Computed values

At the r²SCAN+rVV10, harmonic level, KLi2BO3 (space group Pnma, orthorhombic) shows an ω_min over q-points that double the primitive cell (vdW-corrected r2SCAN, ω < 0 for imaginary modes) of 20.6 cm-1, a highest zone-centre mode frequency from r²SCAN, neglecting LO–TO splitting of 1335 cm-1, a lowest Γ-point optical phonon frequency (r2SCAN, negative if imaginary) of 25 cm-1, an avg. phonon freq. (DFT, r2SCAN) of 473 cm-1, a DFT-r2SCAN zero point energy of 87.9 meV atom⁻¹ and an ω_upper/ω_lower of the lowest phonon gap (r2SCAN+vdW, 1 for no gap) of 1.07. At the DFT-r2SCAN level, ZrSnO4 (space group Cmmm) shows an e-ph coupling parameter for 0.05 excess electrons per atom using the r²SCAN functional of 0.338, an ω_log (r2SCAN, electron doping of 0.05 e/atom) of 38.7 meV, a superconducting critical temperature T_c at an electron doping of 0.05 per atom (anisotropic theory, r2SCAN) of 0.5 K and a T_c at 0.05 e/atom electron doping (r2SCAN) of 0.5 K.